HSE06 gives a vacancy–H defect pair (V_O–H_i) in IGZO in P2/m, no. 10 (cation-ordered structure, O site coordinated by 1 Ga + 3 In, average distance 2.15 Å, total magnetic moment 0 μB for q = +3 and 1 μB for q = +2, metastable configuration for q = +2) (remark: one charge is never the lowest (negative U); the pair isn't bound at some charges; an unsure charge correction; such energies were too low in their lab check) an optical ionization energy (vertical) for electron detrapping from charge +2 of 1.31 eV and a vertical emission energy for radiative capture of a hole by the defect in charge state +2 of 1.71 eV.

PBE0-D3(BJ)//ωB97X-D3(BJ) predicts that the gas-phase dissociative ionization e⁻ + SnH3(SMe) → SnH3 + SMe⁺ + 2 e⁻ (remark: not checked against measurements) has a 0 K thermochemical threshold energy of 11.96 eV.